Computed values

Calculations on H2 adsorbed on a full inhibitor layer of butyltrihydroxysilane (bound by Si(nBu)(OH)3 → SiC4H11O3* + ½ H2; 5.6 per nm²) on bare (100) face of TiN (slab cell with a surface area of 1.78 nm²) with RPBE//r2SCAN+rVV10 (remark: r2SCAN+rVV10 missed its lab check on layers' densities and losses) yield a molecular adsorption energy (negative if bound) of 0.01 eV.

Calculations on hydridodimethylaluminium adsorbed on a full inhibitor layer of butanethiol (bound by BuSH → C4H9S* + ½ H2; 6.1 per nm²) on pristine Cu(111) (slab cell with a surface area of 1.48 nm²) with rev-vdW-DF2//r2SCAN+rVV10 (remark: not checked against measurements) yield a molecular adsorption energy (negative if bound) of -0.30 eV.

With r2SCAN+rVV10, we obtain for dimethylbis(methylcyclopentadienyl)hafnium adsorbed on a full inhibitor layer of acetylacetone (enol) (bound by Hacac → C5H7O2* + ½ H2; 2.7 per nm²), less one molecule per cell, on bare W(110) (1.48 nm² cell) (remark: not checked against measurements) a molecular adsorption energy (negative if bound) of -1.54 eV.

With r2SCAN+rVV10, we obtain for tricarbonyl(trimethylenemethane)ruthenium adsorbed on a full inhibitor layer of benzenethiol (bound by PhSH → C6H5S* + ½ H2; 1.9 per nm²), less one molecule per cell, on bare Ru(0001) (1.57 nm² cell) (remark: not checked against measurements) a molecular adsorption energy (negative if bound) of -3.71 eV.

Calculations on tricarbonyl(trimethylenemethane)ruthenium adsorbed on a full inhibitor layer of aniline (bound by aniline → C6H6N* + H*; 1.7 per nm²) on bare amorphous HfO2 (1.19 nm² cell) with HSE06-D3(BJ)//r2SCAN+rVV10 (remark: not checked against measurements; one patch of a glass that a learned potential made) yield a molecular adsorption energy (negative if bound) of -0.90 eV.

With ωB97M-V//r2SCAN+rVV10, we obtain for tris(cyclopentadienyl)lanthanum adsorbed on a full inhibitor layer of (dimethylamino)trimethylsilane (bound by SiMe3(NMe2) + H* → SiC3H9* + C2H7N; 2.8 per nm²) on non-crystalline SiO$_{2}$ with 4.1 surface OH groups per square nanometer (slab cell with a surface area of 1.45 nm²) (remark: not checked against measurements; one patch of a glass that a learned potential made; the slab has a lower form) a molecular adsorption energy (negative if bound) of -0.99 eV.

With r2SCAN+rVV10, we obtain for H2 adsorbed on amorphous WO3 with 4.1 OH per nm² (a model of tungsten's native oxide), carrying the product of MoO2(acac)2 → MoO2(acac)* + acac* (1.46 nm² cell) (remark: not checked against measurements; one patch of a glass that a learned potential made; the precursor's own reaction is doubtful) a molecular adsorption energy (negative if bound) of -0.07 eV.

Calculations on MoCl5 adsorbed on a full inhibitor layer of bis(dimethylamino)dimethylsilane (bound by SiMe2(NMe2)2 + H* → SiC4H12N* + C2H7N; 2.0 per nm²) on a-MoO$_{3}$ surface (4.1 OH nm⁻²) representing the native oxide of molybdenum (slab cell with a surface area of 1.46 nm²) with optB88-vdW//r2SCAN+rVV10 (remark: not checked against measurements; a structure isn't fully relaxed; one patch of a glass that a learned potential made) yield a molecular adsorption energy (negative if bound) of -0.92 eV.